| compound | space group | expt. | method | result |
|---|---|---|---|---|
| Y3Pd7Au2 | I4/mmm | - | r2SCAN | density 11.02 g/cm3; decomposition energy ΔEd (compound minus competing phases) 26 meV per atom; E_coh 4.86 eV per atom; D(EF) 0.25 per eV per atom |
| WSiP₃ | P3̄m1, trigonal | - | r2SCAN+D4 | density 5.67 g/cm3; decomposition energy ΔEd (compound minus competing phases) -1 meV per atom |
| zinc-blende CdTe | - | density = 5.85 g/cm³ (cubic), cohesive energy = 99 kcal/mol | r2SCAN+rVV10 | density 5.72 g/cm3; decomposition energy ΔEd (compound minus competing phases) -292 meV per atom; E_coh 2.42 eV per atom |
| SrPb₂Ge₂O₇ | R3̄c, rhombohedral | - | r2SCAN | density 6.15 g/cm3; decomposition energy ΔEd (compound minus competing phases) -1 meV per atom; E_coh 4.88 eV per atom |
| CsNa8Br | R3m | - | optB86b-vdW | density 1.62 g/cm3; decomposition energy ΔEd (compound minus competing phases) 102 meV per atom; D(EF) 0.48 per eV per atom |
| MnRhZr₂Te₂ | P4̄m2, tetragonal | - | r2SCAN+rVV10 | density 8.36 g/cm3; decomposition energy ΔEd (compound minus competing phases) 209 meV per atom; E_coh 5.06 eV per atom |
| Li₂VO₂ | P3̄m1, trigonal | - | r2SCAN | density 3.73 g/cm3; decomposition energy ΔEd (compound minus competing phases) 100 meV per atom; E_coh 4.77 eV per atom |
| Sc4Nb5C4N5 | P63mc | - | r2SCAN | density 6.28 g/cm3; decomposition energy ΔEd (compound minus competing phases) 35 meV per atom; E_coh 7.10 eV per atom; D(EF) 0.16 per eV per atom |
| HgBS | P3̄m1, trigonal | - | r2SCAN+rVV10 | density 7.68 g/cm3; decomposition energy ΔEd (compound minus competing phases) 32 meV per atom; E_coh 3.67 eV per atom; D(EF) 0.13 per eV per atom |
| Chevrel-phase KMo₆S₈ | - | - | r2SCAN | density 4.89 g/cm3; decomposition energy ΔEd (compound minus competing phases) 29 meV per atom; E_coh 4.79 eV per atom; D(EF) 0.52 per eV per atom |
| AlSiP₃ | Pnma, orthorhombic | - | r2SCAN | density 2.76 g/cm3; decomposition energy ΔEd (compound minus competing phases) 12 meV per atom; E_coh 4.06 eV per atom |
| Ni2RhIr2 | C2/m | - | r2SCAN+rVV10 | density 15.82 g/cm3; decomposition energy ΔEd (compound minus competing phases) 33 meV per atom; E_coh 6.15 eV per atom; D(EF) 1.06 per eV per atom |
| PdBe₅ | F4̄3m, cubic | PdBe5 (phase not stated): density = 4.67 g/cm³ (X-ray density) | r2SCAN | density 4.72 g/cm3; decomposition energy ΔEd (compound minus competing phases) -54 meV per atom; E_coh 4.17 eV per atom; D(EF) 0.15 per eV per atom |
| alpha-Bi₂Ti₄O₁₁ | - | density = 6.1 g/cm³ (single crystal, pycnometric) | r2SCAN+rVV10 | density 6.32 g/cm3; decomposition energy ΔEd (compound minus competing phases) -1 meV per atom; E_coh 6.11 eV per atom |
| SrW4C4 | I4/m | - | r2SCAN | density 12.23 g/cm3; decomposition energy ΔEd (compound minus competing phases) 115 meV per atom; E_coh 7.17 eV per atom; D(EF) 0.39 per eV per atom |
| Sc₂CF | R3̄m, rhombohedral | - | PBEsol | density 3.96 g/cm3; decomposition energy ΔEd (compound minus competing phases) 41 meV per atom; D(EF) 0.48 per eV per atom |
| Sr₃SnS₄ | Pmm2, orthorhombic | - | r2SCAN+rVV10 | density 3.96 g/cm3; E_coh 4.67 eV per atom |
| NaLiMg2Al(PO4)3 | Iba2 | - | r2SCAN | density 3.35 g/cm3; decomposition energy ΔEd (compound minus competing phases) 58 meV per atom; E_coh 5.42 eV per atom |
| Hf2B3 | Cmcm | - | r2SCAN+rVV10 | density 11.74 g/cm3; decomposition energy ΔEd (compound minus competing phases) 6 meV per atom; E_coh 7.44 eV per atom; D(EF) 0.23 per eV per atom |
| SnI3 | R-3c | - | r2SCAN+rVV10 | density 5.20 g/cm3; decomposition energy ΔEd (compound minus competing phases) 107 meV per atom; E_coh 2.27 eV per atom; D(EF) 1.15 per eV per atom |
| Pb₂Bi | P3̄m1, trigonal | - | optB86b-vdW | density 11.19 g/cm3; D(EF) 0.601 per eV per atom |
| TiRuTe | F4̄3m, cubic | - | r2SCAN | density 8.08 g/cm3; E_coh 5.10 eV per atom |
| YMg2SbO6 | C2/m | - | r2SCAN | density 4.61 g/cm3; decomposition energy ΔEd (compound minus competing phases) 98 meV per atom; E_coh 5.40 eV per atom |
| CoAu2AlO4 | P-3m1 | - | r2SCAN | density 10.23 g/cm3; decomposition energy ΔEd (compound minus competing phases) 5 meV per atom; E_coh 4.80 eV per atom |
| CaMnB₄ | P4/mmm, tetragonal | - | r2SCAN | density 3.56 g/cm3; decomposition energy ΔEd (compound minus competing phases) 120 meV per atom; E_coh 5.34 eV per atom; D(EF) 0.13 per eV per atom |
| Sr₂PaP₃ | Fddd, orthorhombic | - | r2SCAN+rVV10 | density 5.23 g/cm3; E_coh 4.97 eV per atom |
| HgBe₂Te₃ | Imm2, orthorhombic | - | r2SCAN | density 6.35 g/cm3; decomposition energy ΔEd (compound minus competing phases) 29 meV per atom; E_coh 2.83 eV per atom |
| ordered LiTa₀.₁₂₅Nb₀.₈₇₅O₃ | R3, rhombohedral | - | r2SCAN | density 4.99 g/cm3; decomposition energy ΔEd (compound minus competing phases) 0 meV per atom; E_coh 6.16 eV per atom |
| KAu₃SnSi₂Te₆ | P312, trigonal | - | r2SCAN+rVV10 | density 6.55 g/cm3; decomposition energy ΔEd (compound minus competing phases) 70 meV per atom; E_coh 3.32 eV per atom |
| HfSn₃O₈ | Cmmm, orthorhombic | - | r2SCAN | density 7.50 g/cm3; decomposition energy ΔEd (compound minus competing phases) 27 meV per atom; E_coh 5.56 eV per atom |
| Li2Mn(CO3)F2 | Pbam | - | r2SCAN | density 3.14 g/cm3; decomposition energy ΔEd (compound minus competing phases) 59 meV per atom; E_coh 5.02 eV per atom |
| Ge₃O₃N₂ | Cmc2₁, orthorhombic | - | r2SCAN | density 4.42 g/cm3; decomposition energy ΔEd (compound minus competing phases) 67 meV per atom; E_coh 4.74 eV per atom |